Calculated properties

* Ag2H2PCl (Amm2): PBE+D3 (remark: doubtful: it includes the strain energy of another functional's geometry) E_f 0.1 eV/atom
* TaTi2NbSi8 (Amm2): GGA-PBE E_f -0.4 eV/atom
* SnSiGe2 (P-4m2): DFT-LDA (remark: doubtful: it includes the strain energy of another functional's geometry) E_f 0.1 eV/atom
* Rb2KNi2F7 (I4/mmm): PBE+U E_f -2.7 eV/atom